DFT results

Formula; Symmetry; System; Functional; Remark; Result; experiment
ordered ScOCl₀.₅Br₀.₅; No. 25; 2D form, 2L; rVV10; doubtful; ionization energy 7.48 eV; -
magnesium platinum palladium germanide (MgPtPdGe); No. 216; neutral vacant germanium site, 32-atom supercell, referenced to the pure elements; PET-MAD-S 1.6 (machine-learned potential); -; formation energy 0.66 eV; -
YScSe2; R3m; (11-20) surface, 9.6 Å film; HSE06 hybrid DFT; doubtful: it includes the strain energy of another functional's geometry; surface energy 0.98 J/m²; -
sodium barium gallium fluoride (NaBaGaF₆); No. 149; neutral interstitial hydrogen atom, 27-atom supercell, referenced to the pure elements; HSE06 hybrid DFT; -; formation energy 2.42 eV; -
Zr₃PtNi₂Zn₃ intermetallic; No. 189; (10-10) surface plane, t_film = 18.0 Å; r²SCAN+rVV10; -; density of states within about 0.2 eV of the Fermi level 0.706 states/eV per atom; -
ordered In₀.₂₅Ga₀.₇₅Te₀.₂₅Se₀.₇₅; No. 8; 2D form, 2L; HSE06+D3; doubtful; electron affinity 4.12 eV; -
MgZr₂Ir₃ intermetallic; No. 123; -; optB88-vdW; -; density of states within about 0.4 eV of the Fermi level 0.529 states/eV per atom; -
aluminum antimonide (AlSb); No. 136; (001) surface plane, t_film = 10.9 Å; SOGGA; -; ionization energy 4.76 eV; AlSb (phase not stated): ionisation energy 5.22 eV (photothreshold)